Simulation summary

orthorhombic In4N2SbAs [#25] (2 + 2 superlattice) was studied in optB88-vdW, where its density of states within about 0.4 eV of the Fermi energy equals 0.302 states/eV per atom.
Within LDA, tetragonal WGeSi [#107] is found to have a density of states within about 0.4 eV of the Fermi energy of 0.219 states/eV per atom.